Formula, Case, Theory, Remark, Result
"loss of one H atom from adsorbed CH2NH to the Mo(321) surface, leaving CH2N* and H*", -, r²SCAN+rVV10//rev-vdW-DF2, not checked against measurements, Δ_rE for separately adsorbed species -0.93 eV
otherwise clean Si(001)-(2×1) with rebonded SB step edges, "reaction CH3* + H* → CH4(g) (recombinative desorption) at the two atoms of the upper terrace's last dimer (Ge-CH3 and Ge-H), 4.73 nm² slab cell", RPBE//r²SCAN+rVV10, "not checked against measurements; a structure isn't fully relaxed; other bonds change too; the steps were kept buckled, though a level form with spins is lower in some methods; the surface rearranged as it relaxed", "net reaction energy to the desorbed, separated products 0.31 eV; ΔE_r to the adsorbed product state, prior to desorption 0.38 eV; desorption energy of the gaseous product -0.07 eV"
Au(111) with 0.9 Br/nm² on the terrace, "etch step *Au + *Br → AuBr(g) (the Au is an adatom, and takes Br from the terrace), lateral cell area of 1.16 nm²", r²SCAN+rVV10, not checked against measurements; another form of the site takes a further ligand with no barrier, energy change of reaction through to fully separated products 2.58 eV; reaction energy with the products still adsorbed -0.26 eV
the reaction 2 NH* → NH2* + N* on N-terminated ε-TaN(10-11), -, rev-vdW-DF2, not checked against measurements, Δ_rE for separately adsorbed species 0.60 eV
reaction Ti(N(CH3)2)* → Ti* + N(CH3)2* on Si/Ti-terminated C54-TiSi2(131) (axes a < b < c), -, r²SCAN+rVV10//rev-vdW-DF2, this method puts whole depositions too far uphill, Δ_rE for separately adsorbed species 0.72 eV
"bare NiSi(010) surface, indexed in Pnma with b as the shortest axis", "reaction SiMe3(NMe2) → C5H14NSi* + H* (by C-H scission; SiMe3(NMe2) = (dimethylamino)trimethylsilane), lateral cell area: 1.13 nm²", rev-vdW-DF2//r²SCAN+rVV10, not checked against measurements; the slab has a lower form, reaction energy to the adsorbed products relative to the separated reactants (annealed surface) -0.82 eV
"loss of one H atom from adsorbed CH3CH2OH to the Rh(111) surface, leaving CH2CH2OH* and H*", -, RPBE//rev-vdW-DF2, not checked against measurements, Δ_rE for separately adsorbed species 0.28 eV
reaction BC* → B* + C* on Al-terminated γ-TiAl(110), -, rev-vdW-DF2, not checked against measurements, Δ_rE for separately adsorbed species 0.54 eV
the reaction P2* → 2 P* on Al/Ir-terminated IrAl(110), -, optB88-vdW//rev-vdW-DF2, not checked against measurements; an adsorbate's atoms are at most weakly bonded to each other, Δ_rE for separately adsorbed species -0.04 eV
"otherwise H-covered Si(001)-2×1, strained by −3.0% in its plane", "reaction Cl* + H* → HCl(g) (recombinative desorption) at neighbouring atoms of two dimers in one row (Si-Cl and Si-H), 2.22 nm² cell", rev-vdW-DF2//r²SCAN+rVV10, "not checked against measurements; a state with two lone dangling bonds may have a lower, spin-polarized form", "net reaction energy to the desorbed, separated products 3.14 eV; ΔE_r to the adsorbed product state, prior to desorption 2.79 eV; desorption energy of the gaseous product 0.35 eV"
ligand dissociation step Ru(acac)(CO)(ad) → acac(ad) + Ru(CO)(ad) on the (10-15) facet of Ru, acac: acetylacetonate, rev-vdW-DF2, this method puts whole depositions too far uphill, Δ_rE for separately adsorbed species -0.15 eV
bare Cu(111), "reaction RuO4 → RuO3* + O* at a full inhibitor layer of benzotriazole (bound by benzotriazole → C6H4N3* + ½ H2; 4.7 per nm²), 1.48 nm² cell", optB88-vdW//r²SCAN+rVV10, "not checked against measurements; the inhibitors move aside, over an unknown barrier", energy of the adsorbed products relative to the separated reactants -1.04 eV